Calculated properties

Y₆CoRh₅ in Cmmm
functional: r²SCAN
Drude plasma energy ħΩ_p: 3.03 eV
root mean square (RMS) electron velocity on the Fermi surface: 4.62 ×10⁵ m/s
interconnect figure of merit ρλ: 27.6 ×10⁻¹⁶ Ω m²
lowest free-carrier plasma energy: 2.72 eV
maximum Drude plasma frequency: 3.41 eV
resistivity scaling figure of merit ρλ for the best axis: 22.1 ×10⁻¹⁶ Ω m²

Ca₂Ag₄In₃ in Cmce
functional: r²SCAN
Drude plasma energy ħΩ_p: 4.61 eV
root mean square (RMS) electron velocity on the Fermi surface: 7.07 ×10⁵ m/s
interconnect figure of merit ρλ: 17.4 ×10⁻¹⁶ Ω m²
lowest free-carrier plasma energy: 4.53 eV
maximum Drude plasma frequency: 4.71 eV
resistivity scaling figure of merit ρλ for the best axis: 16.3 ×10⁻¹⁶ Ω m²

Na₂Cr₃Te₂Se₄ in C2/m
functional: r²SCAN
Drude plasma energy ħΩ_p: 1.84 eV
root mean square (RMS) electron velocity on the Fermi surface: 3.49 ×10⁵ m/s
interconnect figure of merit ρλ: 52.9 ×10⁻¹⁶ Ω m²
lowest free-carrier plasma energy: 0.53 eV
maximum Drude plasma frequency: 2.32 eV
resistivity scaling figure of merit ρλ for the best axis: 34.0 ×10⁻¹⁶ Ω m²

LaAuSb in P6₃/mmc
functional: r2SCAN+rVV10
Drude plasma energy ħΩ_p: 0.82 eV
root mean square (RMS) electron velocity on the Fermi surface: 4.53 ×10⁵ m/s
interconnect figure of merit ρλ: 349 ×10⁻¹⁶ Ω m²
lowest free-carrier plasma energy: 0.61 eV
maximum Drude plasma frequency: 0.90 eV
resistivity scaling figure of merit ρλ for the best axis: 290 ×10⁻¹⁶ Ω m²

Mg₄CuAg₂ in R3̄m
functional: r²SCAN
Drude plasma energy ħΩ_p: 6.10 eV
root mean square (RMS) electron velocity on the Fermi surface: 9.72 ×10⁵ m/s
interconnect figure of merit ρλ: 13.7 ×10⁻¹⁶ Ω m²
lowest free-carrier plasma energy: 4.70 eV
maximum Drude plasma frequency: 6.70 eV
resistivity scaling figure of merit ρλ for the best axis: 11.7 ×10⁻¹⁶ Ω m²

Ni3Pt in P4/mmm
functional: r²SCAN
Drude plasma energy ħΩ_p: 6.92 eV
root mean square (RMS) electron velocity on the Fermi surface: 4.03 ×10⁵ m/s
interconnect figure of merit ρλ: 5.28 ×10⁻¹⁶ Ω m²
lowest free-carrier plasma energy: 6.33 eV
maximum Drude plasma frequency: 7.19 eV
resistivity scaling figure of merit ρλ for the best axis: 4.86 ×10⁻¹⁶ Ω m²

LaMgRu₂Ge₂ in P4mm
functional: r²SCAN
Drude plasma energy ħΩ_p: 2.89 eV
root mean square (RMS) electron velocity on the Fermi surface: 4.11 ×10⁵ m/s
interconnect figure of merit ρλ: 26.0 ×10⁻¹⁶ Ω m²
lowest free-carrier plasma energy: 2.53 eV
maximum Drude plasma frequency: 3.06 eV
resistivity scaling figure of merit ρλ for the best axis: 22.5 ×10⁻¹⁶ Ω m²

Pd₆Zn₅In in Cmmm
functional: r²SCAN
Drude plasma energy ħΩ_p: 6.83 eV
root mean square (RMS) electron velocity on the Fermi surface: 10.7 ×10⁵ m/s
interconnect figure of merit ρλ: 12.0 ×10⁻¹⁶ Ω m²
lowest free-carrier plasma energy: 5.96 eV
maximum Drude plasma frequency: 8.26 eV
resistivity scaling figure of merit ρλ for the best axis: 8.66 ×10⁻¹⁶ Ω m²